formula  symmetry  system  functional  remark  result
SrCdSnH2  P3m1  -  DFT (PBEsol)  -  bulk modulus 42 GPa
ordered PtSSe0.5Te0.5  P3m1  2D form, 1L nanosheet  PBE+D3(BJ)  doubtful  electron affinity 5.50 eV
NaYbS2  R-3m  (11-20) slab, thickness t = 7.7 Å  HSE06 hybrid DFT  4f levels left out  ionization potential 5.74 eV
Sc2AlN3  Immm  (001) surface, 13.9 Å film  DFT-LDA  -  electron affinity 3.12 eV
HfWN2  P-6m2  O substituting for N, 25% O  DFT (PBE)  doubtful  mean distance from the doped site to its 6 nearest neighbours 2.410 Å; change in volume per atom 2.858 %
BiVC2  P3m1  2D form, 1L nanosheet  vdW-DF-cx  doubtful  work function 4.47 eV
Si2CGe  P3m1  (11-20) slab, thickness t = 6.9 Å  PET-OMat-S (machine-learned potential)  -  surface energy 0.36 J/m²
GaAl2SbAs2  P3m1  (11-20) slab, thickness t = 6.3 Å  rev-vdW-DF2  -  ionization potential 5.24 eV
WP2  Cmc21  (010) surface, 16.8 Å film  RPBE  -  density of states within about 0.2 eV of the Fermi level 0.314 states/eV per atom
KAsF6  R-3  (11-20) slab, thickness t = 11.1 Å  DFT (PBEsol)  -  computed smallest direct gap 5.042 eV
SiGeN2O  P2_1  -  DFT (PBE)  doubtful: it includes the strain energy of another functional's geometry  energy of mixing from Si2N2O and Ge2N2O in the Cmc21 structure 4.234 meV/atom
Bi2TeSSe  Pm  -  PBE+D3(BJ)  -  volume 28.9 Å³ per atom